Computed values

[r2SCAN] ZrPdIn2 [Cmcm]: colour CIELAB (L*) = 77, colour CIELAB (a*) = -3, colour CIELAB (b*) = 7, colour CIELAB (C*) = 7
[r²SCAN+rVV10] barium phosphide (Ba3P2) [P-3m1]: energy above hull = 26 meV/atom, cohesive energy = 3.99 eV/atom, density = 4.47 g/cm³
[r²SCAN+rVV10] Tl2Cd3Cl8 [C2/m]: distance to the next valence band = 0.07 eV
[r²SCAN+U+rVV10] molybdenum tetrafluoride (MoF4) [P1]: electron mass within layers = 7.2 m_e, electron density of states mass = 15 m_e, effective density of conduction states at 300 K = 1.4e+21 per cm³, distance to the next conduction band of its spin = 0.47 eV, hole mass = 10 m_e, hole mass within layers = 9.4 m_e